Relaxed structures from a DFT study of Se on P's site at the P core of the 90° Shockley partial in InP (F-43m)

They can include metastable forms and reference structures, such as a clean host or a free molecule. Learned potentials proposed many of the starting structures, and made any amorphous part.

The defect in the dipole's cell (In288P287Se, charge +1), relaxed in r2SCAN:
576
Lattice="20.4103 -20.5032 0.021 22.9027 20.5032 -0.0398 0 0 16.707" pbc="T T T"
P 11.42 -10.666 0.023
P 21.137 -7.263 0.002
P 28.301 -7.266 0.001
In 8.958 -6.361 0.017
In 23.546 -6.401 0
In 30.699 -6.433 0.023
P 30.781 -3.866 0.009
P 37.692 -3.93 -0.001
P 8.853 -3.808 0.014
P 23.695 -3.839 -0.005
In 3.967 -2.971 0.007
In 18.93 -2.989 -0.003
P 19.365 -0.454 -0.009
In 1.107 0.431 0.002
In 8.184 0.408 0.034
P 36.877 2.937 -0.007
P 22.073 2.985 -0.009
In 17.372 3.895 -0.004
In 24.487 3.858 -0.011
P 17.437 6.44 0.005
P 24.603 6.417 -0.004
P 31.885 6.361 0.04
In 19.823 7.279 0.003
In 27.023 7.266 0.001
In 34.311 7.255 -0.007
P 12.643 9.788 -0.014
P 19.84 9.831 0.004
P 27.058 9.828 -0.004
In 15.033 10.625 0.035
In 22.23 10.698 0.006
In 29.48 10.691 0.01
P 22.184 13.253 -0.015
P 29.444 13.251 -0.013
In 17.385 14.027 -0.002
In 24.587 14.115 -0.014
In 19.634 17.499 -0.029
P 3.531 -0.438 0.066
In 31.869 3.782 0.114
P 15.003 13.173 0.088
In 14.543 0.591 0.195
In 33.182 -3.088 0.289
P 33.932 -0.617 0.903
In 12.053 0.595 1.462
P 36.005 -0.629 1.742
P 12.755 -3.717 1.927
In 12.678 -6.294 2.029
P 30.053 -0.499 2.006
In 25.389 0.441 1.99
In 40.846 0.453 2.039
P 11.422 3.038 2.012
In 6.753 3.897 2.03
In 13.783 3.939 2.046
In 9.061 7.28 2.029
In 23.224 17.519 2.049
P 22.839 20.061 2.046
P 17.622 -17.504 2.089
In 20.035 -16.645 2.094
P 19.912 -14.093 2.092
P 27.079 -14.06 2.066
In 15.032 -13.264 2.098
In 22.319 -13.24 2.09
P 15.037 -10.686 2.093
P 22.284 -10.684 2.087
P 29.445 -10.681 2.076
In 31.853 -9.902 2.088
In 10.221 -9.758 2.116
In 17.466 -9.823 2.094
In 24.684 -9.822 2.088
P 31.842 -7.363 2.092
P 17.518 -7.257 2.099
P 24.72 -7.267 2.086
P 10.235 -7.173 2.102
In 19.944 -6.406 2.092
In 27.118 -6.424 2.085
P 27.227 -3.865 2.076
P 5.224 -3.811 2.106
P 20.099 -3.845 2.096
In 36.511 -3.141 2.102
In 22.523 -2.972 2.079
In 29.622 -3.041 2.094
In 7.65 -2.909 2.14
In 15.282 -2.928 2.058
P 15.906 -0.441 2.116
P 22.95 -0.43 2.057
In 4.783 0.434 2.131
In 18.278 0.42 2.107
P 4.389 2.978 2.07
P 18.506 2.979 2.082
P 25.712 2.99 2.062
In 35.545 3.723 2.08
In 20.896 3.847 2.083
In 28.165 3.824 2.072
P 35.508 6.319 2.068
P 21.005 6.407 2.085
P 28.245 6.393 2.082
P 13.836 6.473 2.081
In 30.681 7.242 2.132
In 16.238 7.26 2.093
In 23.402 7.275 2.084
P 16.242 9.806 2.115
P 23.443 9.836 2.082
P 30.71 9.823 2.096
In 18.628 10.663 2.093
In 25.852 10.705 2.082
P 18.584 13.214 2.094
P 25.815 13.263 2.071
In 20.966 14.091 2.076
In 28.233 14.135 2.077
P 20.838 16.644 2.057
In 34.221 -6.541 2.223
P 7.235 -0.374 2.252
P 33.035 2.884 2.251
P 34.165 -4.002 2.41
In 32.354 0.416 2.652
P 12.319 -0.417 3.853
In 28.832 0.427 4.037
In 37.082 0.429 3.991
In 11.649 -2.882 4.087
P 26.449 -0.441 4.128
P 39.562 -0.435 4.055
In 1.134 0.438 4.15
P 14.92 2.971 4.119
P 36.848 2.972 4.149
P 7.872 3.105 4.141
In 39.288 3.841 4.13
In 10.263 3.938 4.111
P 10.253 6.48 4.119
P 24.438 16.654 4.141
In 19.634 17.532 4.13
P 21.226 -17.517 4.18
In 23.627 -16.658 4.183
P 16.276 -14.103 4.179
P 23.505 -14.105 4.179
In 25.9 -13.251 4.172
In 18.698 -13.246 4.179
P 11.424 -10.678 4.194
P 18.677 -10.687 4.177
P 25.852 -10.699 4.174
In 28.247 -9.874 4.169
In 13.839 -9.764 4.172
In 21.091 -9.832 4.176
P 21.14 -7.273 4.174
P 28.247 -7.331 4.174
P 13.862 -7.181 4.151
In 30.658 -6.595 4.187
In 16.314 -6.365 4.182
In 23.544 -6.405 4.171
In 9.038 -6.23 4.193
P 30.641 -4.07 4.166
P 37.702 -3.904 4.204
P 16.432 -3.801 4.189
P 23.687 -3.848 4.166
P 9.068 -3.627 4.198
In 3.941 -2.983 4.183
In 18.899 -2.968 4.178
In 26.091 -2.989 4.161
P 3.536 -0.444 4.174
P 19.363 -0.436 4.234
In 14.715 0.398 4.192
In 21.793 0.43 4.175
P 29.359 2.948 4.182
P 22.089 2.984 4.163
In 17.307 3.825 4.16
In 24.504 3.85 4.152
P 17.404 6.386 4.179
P 24.62 6.416 4.162
P 31.882 6.352 4.242
In 19.794 7.246 4.166
In 34.314 7.239 4.163
In 12.648 7.286 4.168
In 27.038 7.281 4.165
P 12.636 9.826 4.174
P 19.826 9.803 4.176
P 27.085 9.851 4.163
In 15.042 10.613 4.209
In 22.216 10.682 4.155
In 29.51 10.74 4.173
P 22.175 13.237 4.162
P 29.514 13.318 4.157
In 17.388 14.045 4.186
In 24.576 14.104 4.15
In 31.853 3.773 4.333
P 15.024 13.152 4.265
In 8.359 0.589 4.38
In 32.926 -3.126 4.489
P 32.254 -0.636 5.128
In 10.844 0.587 5.651
P 30.175 -0.633 5.948
P 36.121 -0.501 6.136
In 40.817 0.437 6.146
In 29.582 -3.128 6.239
In 25.361 0.452 6.245
P 11.428 3.037 6.175
P 25.696 3 6.248
In 20.885 3.825 6.245
In 13.817 3.853 6.221
In 28.135 3.851 6.244
P 13.83 6.411 6.238
In 9.063 7.275 6.22
In 23.39 7.253 6.237
P 23.448 9.818 6.237
In 25.855 10.701 6.24
P 25.809 13.252 6.235
In 20.961 14.111 6.234
In 28.229 14.116 6.237
P 20.833 16.663 6.224
In 23.223 17.531 6.224
P 22.848 20.077 6.193
P 17.599 -17.516 6.261
In 20.018 -16.659 6.266
P 19.901 -14.103 6.27
P 27.079 -14.066 6.274
In 22.31 -13.251 6.268
In 15.074 -13.22 6.268
P 15.054 -10.655 6.256
P 22.276 -10.692 6.267
P 29.446 -10.681 6.26
In 31.848 -9.879 6.288
In 10.227 -9.761 6.28
In 17.481 -9.813 6.264
In 24.674 -9.831 6.259
P 17.53 -7.255 6.256
P 24.706 -7.276 6.263
P 31.841 -7.339 6.299
P 10.234 -7.177 6.278
In 27.107 -6.452 6.265
In 19.954 -6.405 6.261
In 12.677 -6.297 6.263
P 27.19 -3.897 6.261
P 5.204 -3.839 6.262
P 20.106 -3.85 6.255
P 12.743 -3.714 6.269
In 22.528 -2.98 6.257
In 36.503 -3.047 6.274
In 7.618 -2.915 6.263
In 15.25 -2.913 6.3
P 6.99 -0.431 6.315
P 22.956 -0.44 6.261
In 4.623 0.428 6.296
In 18.119 0.425 6.307
P 4.38 2.984 6.257
P 18.481 2.973 6.254
In 35.639 3.846 6.279
In 6.754 3.888 6.257
P 20.995 6.391 6.25
P 28.237 6.414 6.26
P 35.558 6.406 6.253
In 16.222 7.24 6.267
In 30.671 7.267 6.307
P 16.232 9.79 6.297
P 30.709 9.84 6.265
In 18.615 10.649 6.253
P 18.591 13.199 6.266
In 34.23 -6.53 6.367
P 15.659 -0.376 6.416
P 33.219 2.94 6.432
P 34.189 -3.987 6.486
In 33.843 0.464 6.824
P 10.573 -0.435 8.028
In 29.132 0.431 8.191
In 37.359 0.406 8.169
In 22.155 10.751 8.205
In 25.892 -13.202 8.346
P 25.87 -10.653 8.349
In 28.274 -9.822 8.346
P 13.896 -7.229 8.328
In 16.337 -6.396 8.35
P 16.485 -3.842 8.345
P 23.695 -3.839 8.349
In 18.93 -2.989 8.35
In 26.101 -2.963 8.343
In 11.274 -2.901 8.26
P 19.365 -0.454 8.344
P 39.745 -0.451 8.279
P 26.646 -0.434 8.26
In 21.768 0.433 8.328
P 36.877 2.937 8.346
P 7.93 2.983 8.322
P 22.072 2.987 8.341
P 29.395 2.975 8.311
P 14.997 3.105 8.334
In 24.492 3.842 8.333
In 10.29 3.893 8.275
In 17.371 3.893 8.345
In 39.292 3.855 8.324
P 10.251 6.44 8.301
P 24.613 6.413 8.326
In 12.651 7.246 8.325
In 19.822 7.267 8.331
In 34.313 7.255 8.346
P 12.643 9.788 8.339
P 27.067 9.82 8.328
P 22.184 13.28 8.338
P 29.444 13.251 8.338
In 17.38 14.031 8.344
In 24.598 14.12 8.315
P 24.456 16.669 8.314
In 19.634 17.499 8.321
P 21.216 -17.52 8.357
In 23.614 -16.656 8.361
P 16.28 -14.09 8.361
P 23.509 -14.098 8.357
In 18.701 -13.236 8.36
P 11.42 -10.666 8.375
P 18.675 -10.676 8.357
In 13.848 -9.797 8.352
In 21.09 -9.824 8.355
P 21.137 -7.263 8.355
P 28.301 -7.266 8.354
In 8.96 -6.36 8.369
In 23.546 -6.401 8.353
In 30.699 -6.433 8.376
P 30.781 -3.866 8.362
P 37.691 -3.927 8.352
P 8.853 -3.808 8.367
In 3.969 -2.969 8.356
P 3.531 -0.437 8.419
In 1.107 0.431 8.355
In 8.184 0.409 8.387
P 17.435 6.44 8.357
P 31.888 6.36 8.391
In 27.04 7.255 8.358
P 19.816 9.822 8.359
In 15.032 10.626 8.384
In 29.498 10.692 8.355
P 15.001 13.174 8.441
In 14.542 0.59 8.547
In 31.871 3.781 8.467
In 33.182 -3.088 8.642
P 33.932 -0.617 9.256
In 12.052 0.596 9.816
P 36.004 -0.628 10.096
P 12.755 -3.717 10.281
In 25.389 0.438 10.343
P 17.622 -17.505 10.442
In 20.035 -16.646 10.447
P 19.911 -14.093 10.445
P 27.08 -14.06 10.419
In 22.319 -13.24 10.444
P 15.037 -10.686 10.446
P 22.284 -10.684 10.441
P 29.445 -10.681 10.43
In 31.853 -9.901 10.441
In 17.466 -9.823 10.448
In 24.683 -9.822 10.441
P 31.842 -7.362 10.446
P 24.72 -7.267 10.439
In 19.945 -6.406 10.445
In 27.118 -6.424 10.438
In 12.678 -6.294 10.383
P 27.227 -3.864 10.429
P 20.099 -3.845 10.45
In 22.523 -2.972 10.433
In 29.622 -3.041 10.447
In 15.282 -2.93 10.411
P 30.053 -0.499 10.36
P 22.949 -0.429 10.411
In 40.846 0.452 10.393
P 4.389 2.978 10.423
P 11.422 3.039 10.366
P 18.498 2.977 10.435
P 25.712 2.991 10.415
In 35.546 3.723 10.433
In 20.889 3.829 10.436
In 28.169 3.814 10.426
In 6.753 3.897 10.384
In 13.783 3.939 10.4
P 35.509 6.319 10.422
P 20.975 6.401 10.439
P 28.255 6.386 10.436
P 13.837 6.474 10.434
In 23.402 7.102 10.438
In 9.061 7.28 10.382
In 16.238 7.259 10.446
Se 23.436 9.839 10.436
P 30.711 9.823 10.45
In 18.615 10.676 10.447
In 26.01 10.762 10.434
P 18.574 13.221 10.448
P 25.812 13.288 10.425
In 20.949 14.098 10.428
In 28.248 14.147 10.43
P 20.837 16.648 10.411
In 23.225 17.518 10.402
P 22.839 20.06 10.399
In 15.033 -13.264 10.451
In 10.225 -9.757 10.469
P 17.518 -7.257 10.452
P 10.234 -7.173 10.456
P 5.224 -3.805 10.459
In 36.51 -3.14 10.456
In 7.654 -2.907 10.494
P 15.904 -0.442 10.469
In 4.783 0.435 10.484
In 18.277 0.416 10.46
In 30.692 7.241 10.486
P 16.238 9.806 10.469
In 34.219 -6.54 10.576
P 7.236 -0.373 10.606
P 33.035 2.884 10.605
P 34.164 -4.002 10.763
In 32.354 0.415 11.006
P 12.318 -0.417 12.207
In 37.082 0.429 12.345
In 11.649 -2.882 12.441
P 39.562 -0.435 12.409
In 28.832 0.424 12.392
P 21.226 -17.517 12.534
In 23.627 -16.659 12.536
P 16.276 -14.103 12.533
P 23.505 -14.106 12.532
In 25.899 -13.251 12.525
In 18.698 -13.246 12.532
P 11.424 -10.678 12.548
P 18.677 -10.687 12.531
P 25.852 -10.699 12.527
In 28.247 -9.874 12.523
In 13.839 -9.764 12.525
In 21.091 -9.832 12.529
P 21.14 -7.273 12.528
P 28.247 -7.331 12.528
P 13.862 -7.181 12.505
In 30.658 -6.595 12.541
In 16.314 -6.365 12.536
In 23.544 -6.405 12.525
In 9.04 -6.23 12.547
P 30.641 -4.07 12.52
P 16.432 -3.802 12.543
P 23.687 -3.848 12.52
In 3.943 -2.981 12.54
In 18.9 -2.969 12.531
In 26.091 -2.989 12.515
P 3.537 -0.443 12.528
P 26.448 -0.44 12.483
In 1.133 0.438 12.504
In 14.715 0.397 12.547
In 21.793 0.428 12.53
P 29.36 2.946 12.538
P 14.919 2.971 12.473
P 22.087 2.985 12.519
P 36.849 2.971 12.503
P 7.872 3.106 12.494
In 17.306 3.823 12.518
In 24.508 3.833 12.515
In 39.289 3.841 12.484
In 10.263 3.938 12.465
P 17.401 6.385 12.534
P 24.629 6.411 12.54
P 10.253 6.48 12.472
In 19.792 7.234 12.544
In 34.316 7.239 12.518
In 12.648 7.286 12.522
In 27.055 7.269 12.516
P 12.636 9.826 12.528
P 19.802 9.795 12.529
P 27.094 9.843 12.539
In 29.527 10.741 12.535
P 22.175 13.262 12.515
P 29.513 13.319 12.513
In 17.382 14.049 12.547
In 24.586 14.108 12.528
P 24.439 16.655 12.496
In 19.633 17.532 12.488
P 37.701 -3.901 12.558
P 9.068 -3.627 12.553
P 19.363 -0.436 12.588
P 31.884 6.352 12.598
In 15.04 10.614 12.566
P 15.021 13.152 12.619
In 8.359 0.589 12.735
In 31.854 3.772 12.687
In 22.14 10.734 12.664
In 32.925 -3.126 12.844
P 32.254 -0.636 13.482
In 10.844 0.588 14.005
P 30.176 -0.633 14.303
P 36.122 -0.501 14.491
In 40.817 0.437 14.5
P 11.428 3.037 14.529
P 22.848 20.076 14.547
P 17.599 -17.516 14.615
In 20.018 -16.659 14.62
P 19.901 -14.103 14.623
P 27.079 -14.066 14.627
In 22.31 -13.251 14.622
In 15.074 -13.22 14.622
P 15.054 -10.655 14.61
P 22.276 -10.692 14.621
P 29.446 -10.681 14.614
In 31.848 -9.879 14.642
In 10.227 -9.762 14.636
In 17.481 -9.813 14.617
In 24.674 -9.831 14.613
P 17.53 -7.255 14.61
P 24.706 -7.276 14.616
P 10.234 -7.177 14.632
In 27.107 -6.452 14.618
In 19.954 -6.405 14.615
In 12.677 -6.297 14.617
P 27.19 -3.897 14.615
P 5.204 -3.839 14.617
P 20.106 -3.85 14.608
P 12.743 -3.714 14.623
In 29.583 -3.128 14.593
In 22.528 -2.981 14.611
In 36.503 -3.047 14.631
In 7.618 -2.915 14.619
P 22.956 -0.44 14.616
In 25.361 0.452 14.602
P 4.38 2.984 14.611
P 18.481 2.973 14.61
P 25.696 2.999 14.613
In 20.885 3.825 14.606
In 35.639 3.846 14.632
In 6.754 3.888 14.61
In 13.817 3.853 14.577
In 28.135 3.851 14.599
P 13.83 6.411 14.592
P 20.995 6.391 14.62
P 28.237 6.414 14.619
P 35.558 6.406 14.608
In 16.221 7.24 14.627
In 9.063 7.275 14.574
In 23.39 7.252 14.619
P 23.448 9.817 14.628
P 30.709 9.841 14.629
In 18.614 10.649 14.632
In 25.855 10.7 14.619
P 18.59 13.2 14.62
P 25.809 13.251 14.605
In 20.961 14.11 14.615
In 28.229 14.115 14.598
P 20.833 16.662 14.58
In 23.223 17.53 14.583
P 31.841 -7.339 14.653
In 34.23 -6.53 14.723
In 15.25 -2.913 14.654
P 6.99 -0.431 14.668
In 4.623 0.428 14.651
In 18.119 0.425 14.662
In 30.671 7.267 14.662
P 16.231 9.79 14.652
P 34.189 -3.987 14.84
P 15.659 -0.376 14.77
P 33.219 2.941 14.786
In 33.843 0.464 15.178
P 10.573 -0.435 16.382
In 29.131 0.433 16.546
In 37.359 0.406 16.523
In 11.274 -2.901 16.614
P 39.745 -0.451 16.634
P 26.646 -0.435 16.615
In 10.29 3.892 16.629
P 21.216 -17.519 16.71
In 23.614 -16.656 16.715
P 16.28 -14.09 16.715
P 23.509 -14.098 16.71
In 18.701 -13.236 16.714
In 25.892 -13.202 16.7
P 18.675 -10.676 16.711
P 25.87 -10.653 16.703
In 13.847 -9.797 16.706
In 21.09 -9.824 16.709
In 28.274 -9.822 16.699
P 13.896 -7.229 16.681
In 16.337 -6.395 16.703
P 16.485 -3.842 16.699
In 26.101 -2.964 16.697
In 21.767 0.434 16.684
P 7.93 2.982 16.676
P 29.394 2.976 16.666
P 14.998 3.104 16.688
In 39.291 3.855 16.678
P 10.251 6.44 16.655
In 12.65 7.246 16.679
P 24.456 16.667 16.669
